DFT results

formula; case; method; remark; removal energy (at the easiest site found, with any ligands taken from the surface) [eV]
initially clean GaAs(110) with 2.2 adsorbed HBr molecules per nm²; removal of one surface atom as GaBr3(g), cell area 1.35 nm²; r²SCAN+rVV10; "not checked against measurements; an upper bound"; 3.41